First-principles data

a-InGaO (In:Ga = 1:5), Ga atom (with a share of the trapped electrons; neighbours O at 1.89, 1.91 and 2.03 Å; nearest metal Ga at 2.44 Å; 2.77 Å from the defect) at interstitial H (charge -1; as a hydroxyl; nearest metals Ga at 2.2 Å, In at 2.6 Å, Ga at 2.8 Å, Ga at 2.8 Å and Ga at 3.1 Å) by LAK on r2SCAN geometries (remark: such values missed their lab check; a learned potential made the glass; metals trap two of the electrons, and in HSE06 such forms are almost never as stable as charge +1; includes a lasting rearrangement of the glass) => nuclear quadrupole coupling constant C_Q of ⁷¹Ga 29.5 MHz, quadrupolar asymmetry parameter η_Q 0.61
low quartz (silicon dioxide), substitutional S on the O site (S(O)) by HSE06 => closest sulfur–oxygen distance, charge state +2 1.77 Å, Δr(S) from the lattice site, q = +2 1.03 Å